First-principles data

Compound  Space group  Method  Density [g/cm³]  Energy above competing phases [meV/atom]
ordered W₀.₅Mo₀.₅Te₂  Pmc2₁  vdW-DF-cx  8.81  13